Task: estimate the r2SCAN result for an O atom (bonded to 2 In and 1 Ga at 1.90 to 2.20 Å) in amorphous In-Ga-Zn oxide (In:Ga:Zn = 3:1:2) (defect-free, quenched sample 2) (remark: such values missed their lab check; a learned potential made the glass).
Answer: quadrupole coupling C_Q of ¹⁷O 5.09 MHz and field-gradient asymmetry η 0.11

Q: What does PBEsol give for the Σ83 (119)[1-10] symmetric tilt grain boundary in rock-salt MgO (remark: not checked against measurements)?
A: The grain boundary energy is 1.939 J/m².

Task: estimate the HSE06 result for a Zn atom occupying a Si lattice site in α-Si<sub>3</sub>N<sub>4</sub> (at the 6c position, 4 × N at ⟨d⟩ = 1.73 Å, Δμ = 0 for every species exchanged, relative to its elemental phase) (remark: not checked against measurements).
Answer: formation energy with Fermi level in mid gap 3.25 eV, most stable charge with Fermi level in mid gap -2 e, formation energy with Fermi level at valence band top (charge 0) 7.03 eV, formation energy with Fermi level at valence band top (charge -1) 7.83 eV and formation energy with Fermi level at valence band top (charge -2) 9.38 eV

Task: estimate the r²SCAN+rVV10 result for KNbO<sub>3</sub> crystallized in a perovskite lattice (film orientation: (001), biaxial strain: 0%, SG: R3m, axes: pseudocubic, a ≤ b) (remark: not checked against measurements).
Answer: lattice constant a 4.007 Å, lattice constant b 4.007 Å, lattice constant c 4.007 Å, volume per formula unit 64.34 Å³, mean bond angle at the anions that join octahedra 171.6 degrees and largest deviation of a cell angle from 90° 0.1 degrees

Task: estimate the r²SCAN + T-matrix result for a Si atom occupying a Ga lattice site in hexagonal GaN (q = +1) (remark: not checked against measurements; the defect's scattering is probably a little low; a weak resonance can come from the cell's size).
Answer: resonant phonon-scattering frequency 7.6 THz

Q: What does r²SCAN-D4/SMD//B3LYP-D4 with no outer waters give for the aqueous equilibrium [Al(H2O)6]³⁺ + C6H5O⁻ ⇌ [Al(C6H5O)(H2O)5]²⁺ + H2O (ligand, in any protonation state: phenolate) (remark: the same calculation in ωB97M-V/SMD missed its lab check; the method's mean absolute error on like measurements is 8.8 log units)?
A: The log10 of the binding constant at 25 °C is 15.5.

Q: What does r²SCAN+rVV10//rev-vdW-DF2 give for the surface step NH<sub>3</sub>* + Cl* → NH<sub>2</sub>* + HCl* on an Mo(110) slab carrying 8.9 preadsorbed Cl atoms per nm² (A = 1.12 nm²) (remark: not checked against measurements; the layer rearranges into a higher form than its reference, and a lower one may exist)?
A: The reaction energy (each species adsorbed separately) is 0.92 eV.

Q: What does optB88-vdW//r²SCAN+rVV10 give for the reaction Hf(NMe2)4 → Hf(NMe2)3* + NMe2* (Hf(NMe2)4 = tetrakis(dimethylamido)hafnium) at a full inhibitor layer of 3-hexyne (bound by hexyne → C6H9* + ½ H2; 2.7 per nm²) on clean (111) surface of copper (supercell area of 1.48 nm²) (remark: not checked against measurements)?
A: The reaction energy (from the separated reactants to the adsorbed products) is 0.90 eV.